Simulation summary

PET-OMAD-S (machine-learned potential) predicts that Au$_2$CuIn in P4/mmm has a bulk elastic modulus of 112 GPa. PBEsol gives Au$_2$CCa$_4$NRh$_2$ in I4/mmm (at the lattice parameters of Sr$_4$Rh$_2$Au$_2$CN) a bulk elastic modulus of 47 GPa.